Simulation summary

| Crystal | Space group | System | Method | a-axis length [Å] | c-axis length [Å] | Crystallographic density Dx [g/cm³] | Mean nearest-neighbor separation [Å] | Minimum distance from V to its nearest neighbors [Å] | First-shell V bond distance (max.) [Å] |
|---|---|---|---|---|---|---|---|---|---|
| intermetallic VMnCo4Ga2 | No. 166 | under biaxial strain of +3% in the (0001) plane | r²SCAN | 4.158 | 39.27 | 8.151 | 2.414 | 2.352 | 2.552 |